Simulation summary

At the DFT (PBEsol) level, the point defect Ag_Cd in a sheet of CdI2 (cadmium iodide) (1 in 12) shows a net spin moment of the cell of 1 μB and a largest spin moment on one atom of 0.184 μB.

At the DFT (PBEsol) level, the point defect Cu_i^{×} in ordered Hf0.5Zr0.5O2 (No. 109) (24-atom cell) shows a net spin moment of the cell of 0.969 μB and a largest spin moment on one atom of 0.107 μB.

According to optPBE-vdW, a neutral Cs vacancy in Cs2PbF6 (P-3m1) (27-atom cell) has a net spin moment of the cell of 1 μB and a largest spin moment on one atom of 0.085 μB.

At the rVV10 level, the point defect Mo_Nb in NbSe2Cl2 (No. 2) (1 in 6) shows a net spin moment of the cell of 1 μB and a largest spin moment on one atom of 0.834 μB.

At the BLYP+U level, the point defect Cl_O (6-fold site) in Na4NpO5 (No. 87) (1 in 20) shows a net spin moment of the cell of 5.001 μB and a largest spin moment on one atom of 1.840 μB.

According to DFT (PBEsol), Fe substituting for Cu in LiCu2Si (Fm-3m) (1 in 16) (remark: doubtful) has a net spin moment of the cell of 1.778 μB.

According to AM05, As substituting for Se in BiSeO (I4/mmm) (1 in 10) (remark: doubtful: the moment doesn't fit the electron count, so bands are partly filled on this k-mesh) has a net spin moment of the cell of 0.518 μB and a largest spin moment on one atom of 0.078 μB.

At the rev-vdW-DF2+U+SOC level, the point defect Gd_Hf in t-hafnium oxide (1 in 8) shows a net spin moment of the cell of 5.972 μB, a largest spin moment on one atom of 6.789 μB and a largest orbital moment on one atom, in size of 0.007 μB.